Calculated properties

r2SCAN+SOC run on BaLa₃ in No. 166 finished: density of states N(E) averaged over approximately E_F ± 0.2 eV = 1.597 states/eV per atom, mean Fermi speed = 2.575 10⁵ m/s
MVS run on MgLaPd2Al in P4/nmm, (100) surface, 8.5 Å film finished: density of states N(E) averaged over approximately E_F ± 0.2 eV = 0.609 states/eV per atom
DFT (PBEsol) run on (110)-oriented Mn₄CoAl₅ surface in No. 123, thickness t = 7.8 Å finished: density of states N(E) averaged over approximately E_F ± 0.2 eV = 0.715 states/eV per atom, highest spin moment of any atom = 2.863 μB
DFT (PBEsol) run on Rh₄Pd, slab model of the (001) surface, around 14 Å thick, {110} surface in the parent cubic setting finished: density of states N(E) averaged over approximately E_F ± 0.2 eV = 1.648 states/eV per atom
rev-vdW-DF2 run on BaSr₂Ga₂Si₂, slab model of the (010) surface, around 12 Å in thickness, indices relative to the ordered structure's axes, outermost Ba exchanged for Ca finished: density of states N(E) averaged over approximately E_F ± 0.2 eV = 0.517 states/eV per atom
DFT (PBEsol) run on Ba3O in Cmme, (110) surface, 6.0 Å film finished: density of states N(E) averaged over approximately E_F ± 0.2 eV = 1.416 states/eV per atom
DFT (PBEsol) run on (001)-oriented BaAgVTe₃ surface in No. 11, thickness t = 9.5 Å finished: density of states N(E) averaged over approximately E_F ± 0.2 eV = 0.575 states/eV per atom, spin polarization near E_F = 99.93 %, highest spin moment of any atom = 2.066 μB
GAM run on AuAl₈ in No. 139 finished: density of states N(E) averaged over approximately E_F ± 0.2 eV = 0.325 states/eV per atom